compound, system, method, remark, result
interstitial H at the metastable form of the coincidence interface of tetragonal MoSi2(110) with O-terminated α-quartz SiO2(0001), "one solute atom per 1.59 nm², matched at 9:7 surface cells, rotated by 19°, SiO2 strained by 4.4% and 4%", GGA-PBEsol, "not checked against measurements; an idealized interface, with no sites tried inside the SiO2; the partner has distorted; the clean interface may be only metastable", lowest segregation energy relative to an interstitial site in bulk MoSi2 (negative = favored) -1.70 eV
interstitial C at the coincidence interface of tetragonal MoSi2(110) with Ru(0001), "most stable interstitial site, one solute atom per 1.24 nm², matched at 7:19 surface cells, rotated by 4.2°, Ru strained by 1.6% and 1.3%", r²SCAN, "not checked against measurements; an idealized interface, with no sites tried inside the Ru", E_seg relative to a bulk MoSi2 interstitial site (negative = bound) -3.63 eV
interfacial B interstitial in the coincidence cell of tetragonal MoSi2(110) on Ta-terminated WC-type TaN(0001), "one solute atom per 0.71 nm², matched at 4:9 surface cells, rotated by 0.1°, TaN strained by 2.8% and 2.5%", r²SCAN, "not checked against measurements; an idealized interface, with no sites tried inside the TaN", lowest segregation energy relative to an interstitial site in bulk MoSi2 (negative = favored) -2.21 eV
H_i at the (211) twin in C11b MoSi2, "most stable interstitial site, one solute atom per 0.85 nm²", r²SCAN, not checked against measurements, E_seg relative to a bulk MoSi2 interstitial site (negative = bound) -0.71 eV
interstitial O at the coincidence interface of tetragonal MoSi2(110) with TiN(001), "most stable interstitial site, one solute atom per 1.06 nm², matched at 6:12 surface cells, rotated by 1.7°, TiN strained by 2.7% and -3.8%", r²SCAN, "not checked against measurements; an idealized interface, with no sites tried inside the TiN", E_seg relative to a bulk MoSi2 interstitial site (negative = bound) -3.59 eV